{"compound": "Y₃La₅S₈", "space_group": "R3̄m", "system": "neutral Y(La) (site 1 of 3), supercell size: 32 atoms", "method": "LDA", "theoretical highest occupied to lowest unoccupied eigenvalue gap [eV]": 0.000}
{"compound": "Bi₂Sc₂Sr₂S (100)", "space_group": "I4/mmm", "system": "9.7 Å slab", "method": "r2SCAN", "surface formation energy [J m⁻²]": 0.64}
{"compound": "Ca₆As₃O₂", "space_group": "I4/mmm", "system": "neutral Caᵢ, 33 atoms per supercell, pure elements as reference", "method": "HSE06", "remark": "doubtful: it includes the strain energy of another functional's geometry", "E_f [eV]": -1.95}
{"compound": "Pb₂TeS", "space_group": "Pmmm", "method": "HSE06", "density [g/cm3]": 7.787, "average nearest-neighbor distance ⟨dNN⟩ [Å]": 3.052, "cell length a [Å]": 4.385, "b [Å]": 6.317, "lattice constant c [Å]": 13.26, "average bond length from S to its 6 closest atoms [Å]": 3.054}
{"compound": "HgTm (110)", "space_group": "Pm3̄m", "system": "5.2 Å slab", "method": "r2SCAN", "net spin moment [μB/atom]": 0.73}
{"compound": "Sn₂YLaSb₂O₁₂", "space_group": "P31m", "method": "WC", "remark": "doubtful: it includes the strain energy of another functional's geometry", "formation energy from the elements [eV/atom]": -2.08}
{"compound": "Y₈Ca", "space_group": "I4/mmm", "method": "LDA", "remark": "doubtful: it includes the strain energy of another functional's geometry", "formation energy from the elements [eV/atom]": 0.10}
{"compound": "TiCuSb", "space_group": "I4/mmm", "method": "PET-MAD-S 1.6 (machine-learned potential)", "formation energy from the elements [eV/atom]": -0.30}